Calculated properties

[PBE+D3(BJ)] Sb2S3 in C2/m: unit-cell edge length a = 14.01 angstrom, length of lattice vector b = 3.796 angstrom, unit-cell edge length c = 9.002 angstrom